EAM (force field) predicts that Ti₄Ag₇Au (#107) has a volume of 17.4 Å^3/atom.